First-principles data

PBEsol on HSE06 geometries run on beta-Si3N4, Zr at the Si position, charge -1, spin 1/2, about Cs symmetry, nucleus: Si with 4 N at 1.72 to 1.76 Å, 3.58 Å from the atom with the most spin, mean of 2 alike (remark: the isotropic part lacks core polarization) finished: isotropic ²⁹Si hyperfine coupling a = -6.61 MHz, axial ²⁹Si hyperfine coupling b (A∥ = a + 2b) = -0.55 MHz
DD-PBE0 on HSE06 geometries run on 4H-SiC, Cu at the Si position, 4H polytype, charge -2, spin 1/2, on the hexagonal site of Si, about Cs symmetry, nucleus: Si with 4 C at 1.85 to 1.91 Å, 3.05 Å from the atom with the most spin, mean of 2 alike (remark: rough, as it's sensitive to the k-mesh; the isotropic part lacks core polarization) finished: isotropic ²⁹Si hyperfine coupling a = 10.2 MHz, axial ²⁹Si hyperfine coupling b (A∥ = a + 2b) = -1.21 MHz
HSE06 run on diamond cubic Si (space group Fd-3m), substitutional Cl dopant, charge +2, spin 1/2, about C2v symmetry, nucleus: Si with 4 Si at 2.35 to 2.36 Å, 5.68 Å from the atom with the most spin, mean of 2 alike (remark: the isotropic part lacks core polarization) finished: isotropic ²⁹Si hyperfine coupling a = -12.0 MHz, axial ²⁹Si hyperfine coupling b (A∥ = a + 2b) = -0.60 MHz